Task: estimate the B2GP-PLYP-D3(BJ)//ωB97X-D3(BJ) result for the gas-phase dissociative ionization e⁻ + GeCl2(NMe2)2 → GeCl(NMe2)2 + Cl⁺ + 2 e⁻ (remark: not checked against measurements).
Answer: Eth (thermochemical, 0 K) 16.94 eV

Task: estimate the r2SCAN+rVV10 result for the reaction Ru(EtCp)2 → C14H17Ru* + H* (by C-H scission; Ru(EtCp)2 = bis(ethylcyclopentadienyl)ruthenium) at a full inhibitor layer of butylphosphonic acid (bound by BuPO3H2 → PC4H10O3* + ½ H2; 5.4 per nm²) on bare Cu(111) (1.48 nm² cell) (remark: not checked against measurements; a surface atom is drawn up, over an unknown barrier; from a constrained structure, not a true saddle).
Answer: saddle-point energy relative to the isolated reactants 3.35 eV, surface reaction barrier starting from the adsorbed state 3.95 eV and shift of the transition-state energy by the inhibitor, inhibited less uninhibited surface, each at its best site 3.39 eV

Q: What does r2SCAN give for an Zr atom dissolved interstitially in amorphous WN (starting positions at the largest voids, after relaxation, mean over sites) (remark: this method missed its lab check; a learned potential made the glass; single hops understate the barrier to diffusion)?
A: The Em of the easiest single hop is 1.57 eV and the solution energy at the saddle point of the lowest-barrier hop, relative to bulk Zr is -0.93 eV.

Q: What does r2SCAN-D4//ωB97X-D3(BJ) give for gaseous Y(MeCp)3 (name: tris(methylcyclopentadienyl)yttrium) (remark: not checked against measurements)?
A: The ionisation energy (vertical) is 6.57 eV and the adiabatic ionisation energy is 6.51 eV.

Task: estimate the HSE06//r2SCAN+rVV10 result for a rearranged OH-bearing amorphous SiO2 surface at an adsorbed HF coverage of 0.7 nm⁻² (in-plane supercell area: 1.45 nm2) (remark: a rebuilt layer, which a real surface needn't reach; one patch of a glass that a learned potential made).
Answer: vacuum potential energy step change from the unmodified surface, relative to the deep-slab potential 0.36 eV

Task: estimate the LDA result for a parallel bilayer of WS2 sliding from AbA BcB to AbA CaC stacking (at +4% biaxial strain, sites lettered from the bottom, anions in capitals) (remark: not checked against measurements).
Answer: lattice constant set equal to that of the correspondingly strained monolayer 3.256 Å, electrostatic potential step change (top − bottom, in vacuum) 196.5 mV, reversible 2D polarisation P⊥ (half the absolute change in perpendicular dipole moment per unit area) 0.870 pC/m, energy barrier to lateral sliding of the layers 20.41 meV per unit cell, sliding energy barrier per unit area 2.223 meV/Å² and max. interlayer shear stress 606 MPa

Task: estimate the B2GP-PLYP-D3(BJ)//ωB97X-D3(BJ) result for the gas-phase dissociative ionization e⁻ + SiH3Me → SiH2Me + H⁺ + 2 e⁻ (remark: not checked against measurements).
Answer: Eth (thermochemical, 0 K) 17.43 eV

Q: What does ωB97X-D3(BJ) give for the gas-phase proton-transfer reaction WF6 + CH3OH → W(CH3O)F5 + HF?
A: The r(W–F) of the reacting bond in the first reactant is 1.84 Å, the W–F Mayer bond order in the first reactant (reacting bond) is 1.09, the Hirshfeld atomic charge on tungsten in reactant 1 is 0.99 e, the bond distance d(H–O) (reactant 2, reacting bond) is 0.96 Å and the BO_Mayer(H–O) of the reacting bond in reactant 2 is 0.98.